When an O atom (bonded to 1 In and 2 Ga at 1.82 to 2.15 Å) in InGaZnO4 in a low-density amorphous state at 5.24 g/cm³ (quenched structure 6, no defects) is calculated with LAK on r²SCAN geometries (remark: such values missed their lab check; a learned potential made the glass), the ¹⁷O quadrupolar coupling constant C_Q is 5.11 MHz.
When an O atom (bonded to 1 In, 1 Ga and 1 Zn at 1.82 to 2.13 Å) in a-In–Ga–Zn–O with cation ratio In:Ga:Zn = 3:1:2 (quenched structure 7, no defects) is calculated with HSE06 on r²SCAN geometries (remark: such values missed their lab check; a learned potential made the glass), the ¹⁷O quadrupolar coupling constant C_Q is 5.64 MHz.
When an O atom (bonded to 3 In at 2.07 to 2.12 Å) in a-In–Ga–Zn–O with cation ratio In:Ga:Zn = 1:2:1 (quenched structure 1, no defects) is calculated with HSE06 on r²SCAN geometries (remark: such values missed their lab check; a learned potential made the glass), the ¹⁷O quadrupolar coupling constant C_Q is 5.32 MHz.
When an O atom (bonded to 1 Ga and 2 Zn; 3.21 Å from the defect) at interstitial H (charge +1; as a hydroxyl; nearest metals Zn at 2.4 Å, Zn at 2.5 Å, Zn at 2.5 Å, Zn at 2.6 Å and Ga at 2.8 Å) in a-In–Ga–Zn–O with cation ratio In:Ga:Zn = 1:3:6 is calculated with HSE06 on r²SCAN geometries (remark: such values missed their lab check; a learned potential made the glass), the ¹⁷O quadrupolar coupling constant C_Q is 5.19 MHz.
When an O atom (bonded to 2 In, 1 Ga and 1 Zn at 2.05 to 2.26 Å) in a-In–Ga–Zn–O with cation ratio In:Ga:Zn = 3:2:1 (quenched structure 1, no defects) is calculated with HSE06 on r²SCAN geometries (remark: such values missed their lab check; a learned potential made the glass), the ¹⁷O quadrupolar coupling constant C_Q is -2.75 MHz.
When an O atom (bonded to 3 In and 1 Zn; 3.60 Å from the defect) at an O vacancy (charge 0; the missing O was bonded to 3 In and 1 Zn; nearest metals Zn at 1.6 Å, In at 2.0 Å, In at 2.2 Å, In at 2.4 Å and In at 3.6 Å) in amorphous In-Ga-Zn oxide (In:Ga:Zn = 5:1:3) is calculated with LAK on r²SCAN geometries (remark: such values missed their lab check; a learned potential made the glass; it may ionize in a larger cell), the ¹⁷O quadrupolar coupling constant C_Q is -2.52 MHz.
We ran HSE06 on r²SCAN geometries on an O atom (bonded to 3 Ga at 1.83 to 2.05 Å) (the lower in coupling of 2 such) in a-InGaO (In:Ga = 1:1) (quenched structure 3, no defects) (remark: such values missed their lab check; a learned potential made the glass) and found that its ¹⁷O quadrupolar coupling constant C_Q is 4.88 MHz.
We ran r2SCAN meta-GGA on an O atom (bonded to 3 Ga; 3.92 Å from the defect) at an O vacancy holding one H (charge +1; as H on metal; the missing O was bonded to 3 Ga; nearest metals Ga at 1.7 Å, Ga at 2.0 Å, Ga at 2.0 Å, Ga at 2.9 Å and Ga at 3.1 Å) in amorphous Ga2O3 (remark: such values missed their lab check; a learned potential made the glass) and found that its ¹⁷O quadrupolar coupling constant C_Q is 6.12 MHz and its electric field gradient asymmetry parameter is 0.19.